Q: What does MACE-MPA-0 (machine-learned potential) give for Bi substituting for Se in a sheet of GaSe (1 in 18)?
A: The substitutional energy is 1.90 eV.

Task: estimate the DFT-PBE result for Mn substituting for Ta (site 1 of 2) in TaN (P63/mmc) (1 in 16).
Answer: substitutional energy 2.01 eV